According to DD-PBE0 on HSE06 geometries, titanium replacing hafnium in polar orthorhombic hafnium dioxide (Pca21) (charge -1, spin 1/2, about C1 symmetry, nucleus: Hf with 7 O at 2.05 to 2.29 Å, 3.37 Å from the atom with the most spin) (remark: the electron may be partly the host's own) has an integrated spin magnetization in the atom's Voronoi volume of 0.002 electrons.